DFT results

[PBE] B20 nickel monosilicide(001) (space group P2_13), 8.9 Å film: WF = 4.7 eV; vs lab value: NiSi (Pnma): work function 4.84 eV
[optB88-vdW] L11 CuNi(11-20) (space group R-3m), 4.9 Å film: WF = 4.4 eV
[PBE] AuGa intermetallic, (001)-oriented slab, about 10 Å thick, with Sn for the outermost Ga (remark: doubtful): WF = 4.2 eV
[PBE] monoclinic Cr3Se4(110), 7.0 Å film: WF = 4.8 eV